Computed values

Task: estimate the rev-vdW-DF2//r2SCAN+rVV10 result for the reaction [C5H7O2]* + AlMe2(OiPr) → Me* + [C5H7O2]AlMe(OiPr)* (AlMe2(OiPr) = isopropoxodimethylaluminium) at a full inhibitor layer of acetylacetone (enol) (bound by Hacac + OH* → C5H7O2* + H2O; 3.6 per nm²) on a-Al2O3 slab with 7.2 surface OH per nm² (1.11 nm² surface unit cell) (remark: not checked against measurements; a higher saddle may lie on the way; an unconfirmed saddle; one patch of a glass that a learned potential made; the slab has a lower form).
Answer: E_TS relative to the separated reactants 0.84 eV and activation energy from the adsorbed state 2.28 eV

Task: estimate the r2SCAN ΔSCF on r2SCAN+rVV10 geometries result for a surface O atom (bonded to Hf, and to Ta of the adsorbate; 0.2 Å above the adsorbate-free surface's top heavy atom) beside the adsorbed product of the step O-H* + TaCl5 → O-TaCl4* + HCl on hydroxylated monoclinic HfO2(-111), with 2.3 terminal OH and 2.3 bridging OH per nm² (coverage 0.76 per nm²) (remark: its lab check passed, but had no case like this; the product may have lower forms).
Answer: O 1s binding energy (referenced to the vacuum level of the adsorbate-free surface, calibrated to one measured line) 535.59 eV, binding energy offset of the oxygen 1s photoemission peak from the substrate's own peak 0.38 eV, initial-state part of BE(O 1s) − BE(substrate O 1s) 0.47 eV and core-hole screening contribution to the O 1s BE shift relative to the substrate signal -0.09 eV